DFT results

crystal	space group	functional	magnetic moment [μ_B/atom]
FeNb₃Se₆	#182	r²SCAN	0.00
Li₂ScPuO₆	#146	r²SCAN	0.00
Fe3Zn	P2/m	r²SCAN	1.93
InCrF₄	#15	r2SCAN+U	0.00
RbNaNpBr₆	#163	r2SCAN+rVV10	0.33
PuBr₂Cl₄	#12	r2SCAN+rVV10	0.57
SrPaF₆	#225	r²SCAN	0.12
RbAgRuF₆	#149	r²SCAN	0.22
MnCo₂NiN	#123	r²SCAN	1.48
MnTiO₄	#66	r2SCAN+U	0.00
Pu₂O₂Cl₅	#65	r2SCAN+U	0.78
Ti₄CoNi₃	#51	r²SCAN	0.16
GdTeBr	Pmmn	r2SCAN+rVV10	0.00
CuPuH₂Cl₈	#2	r2SCAN+U+rVV10	0.25
AgRhO₃	#51	r²SCAN	0.00
RbTl₃U₂S₆	#12	r2SCAN+rVV10	0.00